RhCu$_4$ (space group I4/m)
functional: MS2
remark: doubtful: the average over energy may be far from the value at the Fermi level itself, and can even change the other way
N(E) within ~0.4 eV of E$_F$: 0.650 states/eV per atom